Simulation summary

Crystal	Symmetry	Method	Result
YLi3Se3	R-3	r2SCAN	4d-projected electron count per Y site in the occupied bands 1.8; 4p-projected electron count per Se site in the occupied bands 5.1; Se 4p-band center vs. VBM (occupied states) -1.58 eV
ReCeBa2O6	C2/m	r2SCAN+U	5p-projected electron count per Ba site in the occupied bands 5.9; Ba 5p-band center vs. VBM (occupied states) -13.50 eV; 5d-projected electron count per Ce site in the occupied bands 1.6; Ce 5d-band center vs. VBM (occupied states) -5.08 eV; 4f-projected electron count per Ce site in the occupied bands 0.9; Ce 4f-band center vs. VBM (occupied states) -2.82 eV
MnNaSb	P4/nmm	r2SCAN	3d-projected electron count per Mn site in the occupied bands 5.5; Mn 3d-band center vs. VBM (occupied states) -3.18 eV; 5s-projected electron count per Sb site in the occupied bands 1.7; Sb 5s-band center vs. VBM (occupied states) -9.16 eV; 5p-projected electron count per Sb site in the occupied bands 4.5; Sb 5p-band center vs. VBM (occupied states) -2.18 eV
Sn2BiTl3Te6	C2/m	r2SCAN+rVV10	5s-projected electron count per Sn site in the occupied bands 1.7; centroid of the occupied Sn 5s PDOS (EF = 0) -6.45 eV; 5p-projected electron count per Sn site in the occupied bands 2.1; 5s-projected electron count per Te site in the occupied bands 1.8; centroid of the occupied Te 5s PDOS (EF = 0) -11.01 eV; 5p-projected electron count per Te site in the occupied bands 4.3
TiMg30SrO32	P4/mmm	r2SCAN+U	3d-projected electron count per Ti site in the occupied bands 2.7; Ti 3d-band center vs. VBM (occupied states) -1.77 eV; 2p-projected electron count per O site in the occupied bands 5.5; O 2p-band center vs. VBM (occupied states) -5.75 eV
RuCoY	Imma	r2SCAN	4d-projected electron count per Y site in the occupied bands 2.2; centroid of the occupied Y 4d PDOS (EF = 0) -2.37 eV; 3d-projected electron count per Co site in the occupied bands 7.7; centroid of the occupied Co 3d PDOS (EF = 0) -2.37 eV; 4d-projected electron count per Ru site in the occupied bands 7.4; centroid of the occupied Ru 4d PDOS (EF = 0) -2.55 eV
AlRhRuY2	Imm2	r2SCAN	4d-projected electron count per Y site in the occupied bands 1.9; centroid of the occupied Y 4d PDOS (EF = 0) -2.26 eV; 4d-projected electron count per Ru site in the occupied bands 7.6; centroid of the occupied Ru 4d PDOS (EF = 0) -1.89 eV; 4d-projected electron count per Rh site in the occupied bands 8.5; centroid of the occupied Rh 4d PDOS (EF = 0) -2.51 eV
SnPt2SrSb	P2_1/m	r2SCAN	5s-projected electron count per Sb site in the occupied bands 1.7; centroid of the occupied Sb 5s PDOS (EF = 0) -10.12 eV; 5p-projected electron count per Sb site in the occupied bands 3.6; centroid of the occupied Sb 5p PDOS (EF = 0) -3.91 eV
NpCe2Na3Te6	C2/m	r2SCAN+rVV10	5s-projected electron count per Te site in the occupied bands 1.7; Te 5s-band center vs. VBM (occupied states) -10.64 eV; 5p-projected electron count per Te site in the occupied bands 4.7; Te 5p-band center vs. VBM (occupied states) -2.23 eV
Na6SnCl8	Fm-3m	r2SCAN+rVV10	5s-projected electron count per Sn site in the occupied bands 1.9; Sn 5s-band center vs. VBM (occupied states) -4.56 eV; 5p-projected electron count per Sn site in the occupied bands 1.4; 3p-projected electron count per Cl site in the occupied bands 5.7; Cl 3p-band center vs. VBM (occupied states) -2.80 eV
C17H14CoN2O4	P-1	r2SCAN+rVV10	2p-projected electron count per C site in the occupied bands 2.6; C 2p-band center vs. VBM (occupied states) -5.84 eV; 2p-projected electron count per O site in the occupied bands 4.7; O 2p-band center vs. VBM (occupied states) -4.23 eV
C8H15ClFNO4	P-1	r2SCAN+rVV10	2p-projected electron count per N site in the occupied bands 4.0; N 2p-band center vs. VBM (occupied states) -6.86 eV; 3p-projected electron count per Cl site in the occupied bands 5.7; Cl 3p-band center vs. VBM (occupied states) -0.33 eV; 2p-projected electron count per F site in the occupied bands 5.3; F 2p-band center vs. VBM (occupied states) -4.38 eV
ordered Ni3Ge0.2Si0.8	P4/mmm	r2SCAN	3p-projected electron count per Si site in the occupied bands 3.0; centroid of the occupied Si 3p PDOS (EF = 0) -5.14 eV
UCuI6	C2	r2SCAN+U+rVV10	3d-projected electron count per Cu site in the occupied bands 9.8; Cu 3d-band center vs. VBM (occupied states) -2.26 eV; 6d-projected electron count per U site in the occupied bands 2.7; 5f-projected electron count per U site in the occupied bands 2.9; U 5f-band center vs. VBM (occupied states) -0.89 eV; 5p-projected electron count per I site in the occupied bands 5.1
SrNiPdGa2	I-4m2	r2SCAN	4p-projected electron count per Ga site in the occupied bands 2.4; centroid of the occupied Ga 4p PDOS (EF = 0) -2.52 eV
ordered AgIn0.25Ga0.75	Imm2	r2SCAN	4s-projected electron count per Ga site in the occupied bands 1.4; centroid of the occupied Ga 4s PDOS (EF = 0) -6.12 eV; 4p-projected electron count per Ga site in the occupied bands 2.2; centroid of the occupied Ga 4p PDOS (EF = 0) -3.57 eV
TaYBa2O6	C2/m	r2SCAN	2p-projected electron count per O site in the occupied bands 5.1; O 2p-band center vs. VBM (occupied states) -1.63 eV
InTe3	Cmcm	r2SCAN+rVV10	5s-projected electron count per In site in the occupied bands 1.3; centroid of the occupied In 5s PDOS (EF = 0) -5.41 eV; 5p-projected electron count per In site in the occupied bands 1.7; 5s-projected electron count per Te site in the occupied bands 1.8; centroid of the occupied Te 5s PDOS (EF = 0) -11.43 eV; 5p-projected electron count per Te site in the occupied bands 4.1
Al2ZnAg6	C2/c	r2SCAN	4d-projected electron count per Ag site in the occupied bands 9.8; centroid of the occupied Ag 4d PDOS (EF = 0) -5.52 eV; 3d-projected electron count per Zn site in the occupied bands 10; centroid of the occupied Zn 3d PDOS (EF = 0) -7.86 eV; 3p-projected electron count per Al site in the occupied bands 2.6; centroid of the occupied Al 3p PDOS (EF = 0) -3.77 eV
TiAl2Ge	I4/mmm	r2SCAN	4p-projected electron count per Ge site in the occupied bands 2.8; centroid of the occupied Ge 4p PDOS (EF = 0) -4.32 eV
K2Ta3WO12	R-3m	r2SCAN	2p-projected electron count per O site in the occupied bands 4.9; centroid of the occupied O 2p PDOS (EF = 0) -2.12 eV
Al9Mn2PbSrBaO20	P1	r2SCAN+U	5p-projected electron count per Ba site in the occupied bands 5.9; Ba 5p-band center vs. VBM (occupied states) -11.27 eV; 6s-projected electron count per Pb site in the occupied bands 1.8; Pb 6s-band center vs. VBM (occupied states) -5.72 eV; 6p-projected electron count per Pb site in the occupied bands 0.9; Pb 6p-band center vs. VBM (occupied states) -3.43 eV
IrFeBaO6	P312	r2SCAN+U	5p-projected electron count per Ba site in the occupied bands 5.9; centroid of the occupied Ba 5p PDOS (EF = 0) -11.19 eV; 3d-projected electron count per Fe site in the occupied bands 5.6; centroid of the occupied Fe 3d PDOS (EF = 0) -5.88 eV; 5d-projected electron count per Ir site in the occupied bands 5.9; centroid of the occupied Ir 5d PDOS (EF = 0) -5.83 eV
Bi2Y2Cs2S	I4/mmm	r2SCAN+rVV10	5p-projected electron count per Cs site in the occupied bands 6.0; centroid of the occupied Cs 5p PDOS (EF = 0) -9.66 eV; 4d-projected electron count per Y site in the occupied bands 1.9; 6s-projected electron count per Bi site in the occupied bands 1.7; centroid of the occupied Bi 6s PDOS (EF = 0) -10.01 eV; 6p-projected electron count per Bi site in the occupied bands 4.2